Calculated properties

[LAK on r2SCAN geometries] a-InGaZnO4, In atom (neighbours O at 2.10, 2.11, 2.17 and 2.41 Å; nearest metal Zn at 2.98 Å; 2.06 Å from the defect) with the most spin in its sphere at an O vacancy (charge +1; the missing O was bonded to 2 In and 1 Ga; nearest metals In at 2.1 Å, In at 2.2 Å, Ga at 3.0 Å, In at 3.2 Å and Ga at 3.5 Å) (remark: not checked against measurements; a learned potential made the glass; it may ionize in a larger cell; the isotropic part lacks core polarization; this form is never the stable one in HSE06): ¹¹⁵In Fermi contact hyperfine coupling = 4763 MHz, principal ¹¹⁵In hyperfine coupling constant of least magnitude = 4681 MHz, ¹¹⁵In hyperfine interaction along the principal axis of second-strongest coupling = 4682 MHz, A_max(¹¹⁵In) (hyperfine principal value of largest magnitude) = 4927 MHz
[HSE06 on r2SCAN geometries] amorphous In-Ga-Zn oxide (In:Ga:Zn = 3:1:2), In atom (neighbours O at 2.08, 2.11, 2.13, 2.21 and 2.22 Å; H at 2.08 Å; nearest metal Zn at 3.09 Å; 2.08 Å from the defect) at interstitial H (charge 0; as H on metal; nearest metals Zn at 1.9 Å, In at 2.1 Å, In at 2.4 Å, Zn at 2.8 Å and In at 3.3 Å) (remark: a learned potential made the glass; the structure isn't a minimum in HSE06; this method's Ga and In couplings were 30 to 70% too small in two measured radicals; the isotropic part lacks core polarization; this form is never the stable one in HSE06): ¹¹⁵In Fermi contact hyperfine coupling = -317 MHz, principal ¹¹⁵In hyperfine coupling constant of least magnitude = -301 MHz, ¹¹⁵In hyperfine interaction along the principal axis of second-strongest coupling = -322 MHz, A_max(¹¹⁵In) (hyperfine principal value of largest magnitude) = -328 MHz
[HSE06 on r2SCAN geometries] amorphous In-Ga-Zn oxide (In:Ga:Zn = 3:1:1), In atom (neighbours O at 2.03, 2.04, 2.09 and 2.15 Å; nearest metal In at 3.22 Å; 2.35 Å from the defect) at an O vacancy (charge +1; the missing O was bonded to 2 In and 2 Zn; nearest metals Zn at 1.7 Å, In at 2.1 Å, Zn at 2.3 Å, In at 2.4 Å and In at 3.8 Å) (remark: not checked against measurements; a learned potential made the glass; it may ionize in a larger cell; this method's Ga and In couplings were 30 to 70% too small in two measured radicals; the isotropic part lacks core polarization; this form is never the stable one in HSE06): ¹¹⁵In Fermi contact hyperfine coupling = 90.0 MHz, principal ¹¹⁵In hyperfine coupling constant of least magnitude = 88.0 MHz, ¹¹⁵In hyperfine interaction along the principal axis of second-strongest coupling = 89.0 MHz, A_max(¹¹⁵In) (hyperfine principal value of largest magnitude) = 94.0 MHz
[r2SCAN meta-GGA] amorphous In-Zn oxide (In:Zn = 1:5), In atom (neighbours O at 2.10, 2.10, 2.11, 2.14 and 2.16 Å; nearest metal Zn at 2.94 Å; 4.99 Å from the defect) at an O vacancy (charge +1; the missing O was bonded to 2 In and 2 Zn; nearest metals In at 2.0 Å, Zn at 2.1 Å, In at 2.5 Å, Zn at 2.6 Å and Zn at 3.4 Å) (remark: not checked against measurements; a learned potential made the glass; it may ionize in a larger cell; this method's Ga and In couplings were 30 to 70% too small in two measured radicals; the isotropic part lacks core polarization; this form is never the stable one in HSE06): ¹¹⁵In Fermi contact hyperfine coupling = 136 MHz, principal ¹¹⁵In hyperfine coupling constant of least magnitude = 132 MHz, ¹¹⁵In hyperfine interaction along the principal axis of second-strongest coupling = 132 MHz, A_max(¹¹⁵In) (hyperfine principal value of largest magnitude) = 145 MHz
[r2SCAN meta-GGA] amorphous InGaO_x (In/Ga = 1/2), In atom (neighbours O at 2.12, 2.15, 2.19, 2.24 and 2.51 Å; nearest metal Ga at 2.97 Å; 3.71 Å from the defect) at an O vacancy (charge +1; the missing O was bonded to 1 In and 2 Ga; nearest metals Ga at 1.7 Å, In at 1.9 Å, Ga at 2.3 Å, In at 2.7 Å and Ga at 3.5 Å) (remark: not checked against measurements; a learned potential made the glass; this method's Ga and In couplings were 30 to 70% too small in two measured radicals; the isotropic part lacks core polarization; this form is never the stable one in HSE06): ¹¹⁵In Fermi contact hyperfine coupling = 805 MHz, principal ¹¹⁵In hyperfine coupling constant of least magnitude = 782 MHz, ¹¹⁵In hyperfine interaction along the principal axis of second-strongest coupling = 784 MHz, A_max(¹¹⁵In) (hyperfine principal value of largest magnitude) = 848 MHz
[LAK on r2SCAN geometries] amorphous indium gallium zinc oxide with an atomic ratio of In:Ga:Zn = 2:3:1, In atom (neighbours O at 2.12, 2.14, 2.23 and 2.36 Å; H at 2.03 Å; nearest metal Ga at 2.90 Å; 1.84 Å from the defect) at an O vacancy holding one H (charge 0; as H on metal; the missing O was bonded to 1 In and 2 Ga; nearest metals In at 1.8 Å, Ga at 1.9 Å, Ga at 2.4 Å, Zn at 2.8 Å and In at 3.0 Å) (remark: not checked against measurements; a learned potential made the glass; the isotropic part lacks core polarization; this form is never the stable one in HSE06): ¹¹⁵In Fermi contact hyperfine coupling = 932 MHz, principal ¹¹⁵In hyperfine coupling constant of least magnitude = 881 MHz, ¹¹⁵In hyperfine interaction along the principal axis of second-strongest coupling = 896 MHz, A_max(¹¹⁵In) (hyperfine principal value of largest magnitude) = 1018 MHz